First-principles data

H2O adsorbed on a full inhibitor layer of pyridine (bound by pyridine → C5H4N* + ½ H2; 4.5 per nm²) on TiN(100) (clean surface) (in-plane cell area 1.78 nm²) was studied in r2SCAN+rVV10, where its minimum interatomic distance between O of the adsorbed molecule and Ti of the substrate surface equals 2.20 Å, its minimum interatomic distance between H of the adsorbed molecule and N of the substrate surface equals 2.11 Å and its sum of the Bader net atomic charges over the adsorbed molecule equals -0.02 e.